Computed values

HfO2 in the polar orthorhombic Pca2_1 phase, (001) film at +3% biaxial strain, lowest unconstrained path found for polarization reversal in 32 formula units
functional: r²SCAN+rVV10
volume per cation at the transition state: 34.85 Å3
calculated bandgap energy (at the transition state): 5.03 eV

the gas-phase protolysis BBr3 + CH3OH → BBr2OCH3 + HBr
functional: PBE0-D3(BJ)//ωB97X-D3(BJ)
remark: the same calculation in ωB97M-V missed its lab check on activation energies
ΔH‡(298 K) relative to separated reactants on the singlet surface: 1.5 kJ mol⁻¹

Bi-doped 3C-SiC (F-43m) with 6.25% of the Si sites substituted (3.0×10²¹ cm⁻³), periodic array of neutral dopants, at the undoped r2SCAN lattice, no spin-orbit coupling
functional: TASK on r²SCAN geometries
remark: the same calculation in HSE06 missed its lab check
m*_opt (undoped host, rigid bands, same electron concentration): 0.385 m_e
unscreened ħω_p (undoped host, rigid bands, same electron concentration): 3.29 eV

clean tungsten (110) surface, reaction Hf(NO3)4 → HfN4O12* (with its ring open) at a full inhibitor layer of acetylacetone (enol) (bound by Hacac → C5H7O2* + ½ H2; 2.7 per nm²), 1.48 nm² cell, gas at 10 Pa
functional: transition-state theory on rev-vdW-DF2//r²SCAN+rVV10
remark: not checked against measurements; an upper limit; with estimated vibrations
log10 γ (γ = reaction probability per collision) at 250 °C: 0.0

wurtzite-structure ZnO with 12.5% cation-site occupancy by lanthanum and 6.25% charge-compensating metal-site vacancies, stress-free, one quasi-random Zn39La6O48 cell, single domain
functional: DFT (PBEsol)
remark: not checked against measurements
e33: 1.30 C/m2
e31: -0.47 C/m2
e15: -0.53 C/m2
e31,f: -1.17 C/m2

C (space group Fd-3m), vacancy of C, net spin 3 μB at charge -1 and 2 μB at charge -2
functional: HSE06 hybrid DFT
remark: such values missed their lab check
0 K emission peak width (FWHM) for capture of a CBM electron by the -1 charge state: 0.21 eV
free-to-bound emission linewidth at 0 K (hole capture in charge state -2): 0.21 eV

amorphous In-Zn oxide (In:Zn = 1:3), O atom (bonded to 1 In and 3 Zn; 3.76 Å from the defect) at an O vacancy (charge +2; the missing O was bonded to 2 In and 2 Zn; nearest metals Zn at 1.8 Å, Zn at 2.4 Å, In at 2.6 Å, Zn at 2.6 Å and In at 2.7 Å)
functional: r2SCAN meta-GGA
remark: not checked against measurements; a learned potential made the glass; without the cell's charged background, about 0.2 eV higher per unit of positive charge; with the core hole its sign may differ
O 1s binding energy shift without final-state effects, relative to the O average in the defect-free film: -0.04 eV
O 1s BE shift (initial state only, same atom, defective minus pristine): -0.15 eV

clean molybdenum (110) surface, reaction BuPO3H2 → O2P(OH)Bu* + H* (by O-H scission; BuPO3H2 = butylphosphonic acid), 1.12 nm² cell
functional: rev-vdW-DF2//r²SCAN+rVV10
remark: not checked against measurements
annealed-surface reaction energy, separated reactants to adsorbed products: -3.47 eV

gas-phase dissociative electron attachment e⁻ + IrCp(CO)(NCMe) → IrCp(NCMe)⁻ + CO, NCMe: acetonitrile
functional: B2GP-PLYP-D3(BJ)//ωB97X-D3(BJ)
remark: not checked against measurements; spin-contaminated
0 K thermochemical threshold energy: 2.34 eV

pair of neutral F and Te atoms in vacuum, lowest electronic state found, relative to the separate atoms
functional: scalar-relativistic r²SCAN
remark: not checked against measurements
interaction energy ΔE_int at 1.1 Å: 43.28 eV
interaction energy ΔE_int at 1.2 Å: 23.81 eV
interaction energy ΔE_int at 1.3 Å: 12.00 eV
interaction energy ΔE_int at 1.4 Å: 4.924 eV
interaction energy ΔE_int at 1.5 Å: 0.761 eV
interaction energy ΔE_int at 1.6 Å: -1.613 eV

the reaction AlH2(hfac)* → AlH(hfac)* + H* on Al-terminated θ-CuAl2(001), hfac: hexafluoroacetylacetonate
functional: rev-vdW-DF2
Al-H bond length in the transition state (breaking bond): 2.95 Å
ν‡ (magnitude of the imaginary frequency, fixed slab): 460 cm⁻¹
q_Bader(ads) at the TS: -2.03 e
ZPE difference between transition state and initial state: -0.07 eV

Sn-doped SrTiO3 perovskite (2 Sn replacing Ti per 8 f.u.), one quasi-random cell, stress-free, space group Cc, pseudocubic axes a ≤ b ≤ c, single domain at 0 K and fixed strain
functional: DFT (PBEsol)
remark: the same calculation in r2SCAN+rVV10 missed its lab check; a very soft mode makes the permittivity uncertain along one axis; functionals disagree over twofold along one direction; the cell is polar, so this may be a frozen ferroelectric's response; omits the quantum motion that keeps real SrTiO3 non-polar
lowest principal static k-value: 61.2
principal static dielectric constant ε2 (ε1 ≤ ε2 ≤ ε3): 227
highest principal value of the static permittivity tensor: 454